DFT results

Compound & Symmetry & System & Functional & Result \\
\hline
SrMgPdSi2 & I-4m2 & Co substituting for Pd, 1 in 5 & HSEsol & near-Fermi-level density of states (DOS, window half-width ≈ 0.4 eV) 0.267 states/eV per atom; spin polarisation of the electronic states near the Fermi level -8.38 %; total spin magnetic moment of the cell 2.088 Bohr magnetons; maximum site-projected spin moment 2.129 Bohr magnetons \\
ScCu5 & P6/mmm & - & HSE06 & near-Fermi-level density of states (DOS, window half-width ≈ 0.4 eV) 0.406 states/eV per atom \\
orthorhombic SrCuO$_2$ & - & $\mathrm{Nb_{Cu}}$ center, 1 in 8 & HISS & near-Fermi-level density of states (DOS, window half-width ≈ 0.4 eV) 0.077 states/eV per atom \\
La$_5$GaSe$_4$ & No. 87 & $\mathrm{N_{Se}}$ center, 1 in 12 & rev-vdW-DF2 & near-Fermi-level density of states (DOS, window half-width ≈ 0.4 eV) 0.409 states/eV per atom \\